compound	space group	system	method	d_min(Au–N), q = +3 [Å]	d_min(Au–N), q = +1 [Å]	d_min(Au–N), q = -1 [Å]	d_min(Au–N), q = -2 [Å]
monoclinic ScAl7N8	No. 8	gold interstitial (Au_i), alloy with ordered site occupancies	r2SCAN meta-GGA	2.15	1.96	2.15	2.15